Computed values

F4In2OZr (Pnma)
functional: r²SCAN+rVV10
theoretical Kane energy of the transition across the least direct gap: 2.79 eV

PbSb2O6-type CaSb2O6 (P-31m), carriers: electrons
functional: PBEsol, with HSE06's band energies
electron mobility from full matrix elements, along the best axis: 100 cm²/(V s)
electron mobility in the basal plane, where the crystal is tetragonal, trigonal or hexagonal: 100 cm²/(V s)
electron mobility along c, where the crystal is tetragonal, trigonal or hexagonal: 66 cm²/(V s)
weighted electron mobility, the mobility times the density-of-states mass to the power 3/2: 24 cm²/(V s)
momentum relaxation time of electrons: 22 fs
acoustic phonons' share of the electrons' resistance, to the nearest 5%: 0.0 %

AcHO (P42/mmc)
functional: r²SCAN+D4
theoretical band gap: 3.29 eV

O5PtS (P-1)
functional: r²SCAN+D4
net magnetic moment: 0.00 μB per atom

CaGe3Sb3Te (P4/mmm)
functional: r²SCAN, from the optical spectrum
plasma energy of the free electrons: 6.40 eV

Br6GePbRb2 (Pc)
functional: at 0 K, r²SCAN
largest clamped Pockels coefficient r: 98.02 pm/V
largest clamped n³r: 865.3 pm/V
clamped n³r over the permittivity along the field in the best direction: 31.82 pm/V

AgBiBr2S (Cmcm)
functional: r²SCAN+D4
density: 6.49 g/cm³
energy above competing phases: 0 meV/atom

Zr3CdC (Cmcm)
functional: r²SCAN+rVV10
density: 7.03 g/cm³
energy above competing phases: -5 meV/atom
cohesive energy: 5.93 eV/atom
states at Fermi level: 0.64 per eV per atom